First-principles data

PBE+D3(BJ) run on ZnSiN₂ in P3m1, #156, +2% biaxial strain in the (10-10) plane finished: E_strain = 9.335 meV atom⁻¹, average in-plane stress (σ_xx + σ_yy)/2 (tensile > 0) = 6.814 GPa
PET-OMAD-S (machine-learned potential) run on tetragonal CrB in I4₁/amd, #141 (remark: without LO-TO splitting) finished: ω_max(Γ) = 831 cm-1